hydroxylated α-Al2O3(0001) termination with 15.3 μ-OH/nm², surface O atom (bonded to H and 2 Al, and to Ir of the adsorbate; donating 2 H bonds to O; level with the adsorbate-free surface's top heavy atom; one of 2 alike) beside the adsorbed product of the step O-H* + Ir(acac)3 → O-Ir(acac)2* + Hacac, coverage 0.73 per nm² by r2SCAN+rVV10 (remark: the product may have lower forms) -> bond length O-H 0.98 Å, shortest bond length O-Al 1.87 Å, longest bond length O-Al 2.01 Å, bond length O-Ir (to the adsorbate) 2.07 Å, shortest hydrogen-bond length from H to its acceptor (donated to O) 2.15 Å
bare Ru(0001), bis(ethylcyclopentadienyl)ruthenium adsorbed on a full inhibitor layer of butylamine (bound by BuNH2 → C4H10N* + ½ H2; 2.5 per nm²), less one molecule per cell,, 1.57 nm² cell, gas at 10 Pa by transition-state theory on rev-vdW-DF2//r2SCAN+rVV10 (remark: not checked against measurements; with estimated vibrations) -> log10 of the equilibrium fractional coverage by the intact molecule, ignoring reactions (250 °C) -0.8
orthorhombic (Pca2_1) Hf0.5Zr0.5O2(001) ferroelectric capacitor with Mo(110) electrodes at zero bias, 8 cation planes thick, ordered alloy, bcc Mo strained to fit the film, abrupt single-domain model, polarization counted from cubic fluorite, with La in place of all the outermost cations and 1/2 O removed for each outermost cation at its top interface, at the bottom electrode by PBEsol on r2SCAN+rVV10 geometries (remark: the same calculation in r2SCAN+rVV10 missed its lab check; includes any change in the interface's bonding) -> change in the electron barrier on polarization switching (pointing away from the electrode minus toward it) 0.14 eV
4H-SiC, H at an interstitial site neighboring a substitutional Mg impurity at the Si site, 4H polytype, charge +1, spin 1, on the quasi-cubic site of Si, about Cs symmetry, nucleus: Si with 4 C at 1.85 to 1.88 Å, 1.85 Å from the atom with the most spin, mean of 2 alike by DD-PBE0 on HSE06 geometries -> net spin on the atom (in its Voronoi cell) 0.000 electrons
gaseous Ru(C6H6)(cod), name: (benzene)(1,5-cyclooctadiene)ruthenium by ωB97M-V//ωB97X-D3(BJ) (remark: the ion is at best metastable) -> C 2p share of the extra electron's orbital in the relaxed anion 82 %, Ru 4d share of the extra electron's orbital in the relaxed anion 7 %, share of the extra electron's orbital in the relaxed anion that lies outside the free atoms' occupied shells 6 %, root-mean-square radius of the extra electron's orbital in the relaxed anion 2.3 Å
V_O in amorphous In-Ga-O (In:Ga = 1:2 at. ratio) by DD-PBE0 (remark: a learned potential made the glass; not checked against measurements; some of its traps are shallow in r2SCAN, and may ionise in a larger cell) -> standard deviation over sites of the transition level (+2/0) 0.49 eV, standard deviation over sites of the transition level (+2/0, after any downhill hop at each charge) 0.40 eV, standard deviation over sites of the transition level (+2/0, with both charges kept at one site) 0.41 eV
amorphous In-Ga-O with In:Ga = 1:1, O atom (of those within 4 Å) whose 1s level changes most at an O vacancy holding one H (charge +1) by r2SCAN ΔSCF (remark: not checked against measurements; a learned potential made the glass; without the cell's charged background, about 0.2 eV higher per unit of positive charge; some sites include a lasting rearrangement of the glass) -> core-level O 1s binding-energy shift (relative to its element's mean in the defect-free film, mean over 12 sites) 0.04 eV, core-level O 1s binding-energy shift (relative to its element's mean in the defect-free film, lowest of 12 sites) -0.32 eV, core-level O 1s binding-energy shift (relative to its element's mean in the defect-free film, highest of 12 sites) 0.57 eV
the gas-phase dissociative ionization e⁻ + Zr(NHMe)(OMe)3 → Zr(OMe)3⁺ + NHMe + 2 e⁻ by r2SCAN-D4//ωB97X-D3(BJ) (remark: not checked against measurements) -> thermochemical threshold energy at 0 K 9.50 eV
aqueous cleavage of the Si-O bond of Si(OH)3-OAs(OH)2 (a cluster model of arsenic-doped oxide) by F⁻, 3 further explicit waters, etchant at 1 mol/L, associative path by LC-ωPBE-D3(BJ)/SMD//B3LYP-D4 (remark: this method missed its lab check; the change with temperature is unreliable) -> log10 of the Eyring rate per bond in s⁻¹ (80 °C, 1 mol/L of etchant) 3.8
isolated neutral Sb–Hf atom pair, lowest electronic state found, relative to the separate atoms by scalar-relativistic PBE0 (remark: not checked against measurements; lacks spin-orbit coupling, which matters here) -> interaction energy (1.8 Å apart) 8.956 eV, interaction energy (2 Å apart) 1.762 eV, interaction energy (2.2 Å apart) -1.451 eV, interaction energy (2.4 Å apart) -2.543 eV
gas-phase ion-pair formation e⁻ + Ga(NMe2) → Ga⁺ + NMe2⁻ + e⁻ by PBE0-D3(BJ)//ωB97X-D3(BJ) (remark: not checked against measurements) -> thermochemical threshold energy at 0 K 8.64 eV
the aqueous cleavage of the Si-O bond of SiF3-OSiH3 (a cluster model of SiO2) by H3PO4, 3 further explicit waters, etchant at 1 mol/L, associative path by LC-ωPBE-D3(BJ)/SMD//B3LYP-D4 (remark: this method missed its lab check) -> Gibbs energy barrier at 25 °C (largest rise from the reactants or any minimum reached first) 48.5 kJ/mol, log10 of the Eyring rate per bond in s⁻¹ (25 °C, 1 mol/L of etchant) 4.3
clean Mo(110) surface, F atom (bonded to 3 Mo of the surface; one of 3 alike) of the adsorbed product of the step WF4* → WF3* + F* (earlier: WF6 dissociates at its bond to F, then the fragment gives F to the face), coverage 0.89 per nm² by r2SCAN on r2SCAN+rVV10 geometries (remark: the product may have lower forms) -> Bader charge of F (ground state) -0.73 e, Bader charge of F (with the core hole, counting its charge) -0.08 e, adsorbate's gain of Bader electrons with the core hole (which overstates the charge transfer) 0.40
NiSi [Pnma], MnP-type structure, axes b < a < c, in tension along [011], other stresses relaxed by r2SCAN (remark: the structure may change to another form before the highest stress) -> volume change (at 8.8% tensile strain) 3.6 %, volume change (at 9.4% tensile strain) 3.8 %, volume change (at 10% tensile strain) 4.0 %, volume change (at 11.2% tensile strain) 4.3 %, volume change (at 11.9% tensile strain) 4.4 %, volume change (at 12.5% tensile strain) 4.6 %
reaction Ti(CH3NCH2)(N(CH3)2)* → Ti(N(CH3)2)* + CH3NCH2* on N/Ti-terminated TiN(100) by rev-vdW-DF2 (remark: this method missed its lab check; the top lies below the separated reactants or products) -> activation barrier from the adsorbed reactant 2.05 eV
peroxide O-O dimer (self-trapped holes, defect charge +2) in amorphous In-Ga-O (3:1 In:Ga), on atoms within a few Å of an O site at the top of the valence band, originally bonded to Ga at 1.82 Å, In at 2.06 Å, In at 2.10 Å by r2SCAN (remark: a learned potential made the glass; not checked against measurements, and a related check on crystals missed; one site in one model) -> transition level below conduction band (+2/0) 0.86 eV, transition level above valence band (+2/0) 0.45 eV